Calculated properties

Task: estimate the DFT (PBEsol) result for the (110) face of ScHfRuCo (F-43m) (slab thickness = 4.4 Å).
Answer: surface energy 2.0 J/m²

Q: What does MS-PBEl give for Zr3HfTi2Pd6 (Cmmm)?
A: The density of states within about 0.4 eV of the Fermi level is 0.919 states/eV per atom.

Task: estimate the r2SCAN meta-GGA result for molybdenum-site titanium in ordered W0.75Mo0.25Si2 (P4/mmm) (substitution level 1/4).
Answer: density of states within about 0.4 eV of the Fermi level 0.161 states/eV per atom

Q: What does DFT (PBEsol) give for MgFe2Pd9 (P4/mmm)?
A: The lattice constant a is 3.853 Å and the lattice constant c is 11.54 Å.

Q: What does OFR2 give for Y4BiTe2S (Imma)?
A: The calculated band gap is 0.0 eV.

Task: estimate the HSE06 hybrid DFT result for a neutral silicon antisite on the niobium site in TiSiNbGe3 (C2) (vs. pure elements, 36 atoms/cell) (remark: doubtful: it includes the strain energy of another functional's geometry).
Answer: formation energy 4.6 eV

Q: What does r2SCAN meta-GGA give for tin-site arsenic (8-fold site) in Y2Sc4Sn3O2 (I4/mmm) (substitution level 1/9)?
A: The lattice constant a is 4.368 Å, the lattice constant c is 23.95 Å, the mean distance from the doped site to its 8 nearest neighbours is 2.868 Å and the change in volume per atom is -1.667 %.

Q: What does HSE12 give for the (11-20) face of RuO3 (P6322) (slab thickness = 11.8 Å)?
A: The work function is 7.2 eV.

Q: What does r2SCAN+SOC give for the (010) surface of Ti2GaGe3 (Amm2) (10.9 Å film)?
A: The density of states within about 0.2 eV of the Fermi level is 0.559 states/eV per atom.

Q: What does GW (G₀W₀@HSE06) give for tin-site selenium in Ca2SnO4 (Pbam) (substitution level 1/4)?
A: The calculated widest gap near the Fermi level is 4.470 eV and the calculated gap between filled and empty levels is 4.470 eV.
Measurements on undoped Ca2SnO4 (Pbam) find a band gap of 5.05 eV.

Q: What does r2SCAN meta-GGA give for carbon-site nitrogen (site 2 of 6) in Al4Hf2ZrC6 (R3m) (substitution level 1/24)?
A: The density of states within about 0.4 eV of the Fermi level is 0.093 states/eV per atom.

Q: What does DFT (PBEsol) give for a (100) film of Fe4Ni5 (≈11-Å-thick layer, film plane {110} in the underlying cubic frame, outermost Fe exchanged for Co)?
A: The work function is 4.6 eV.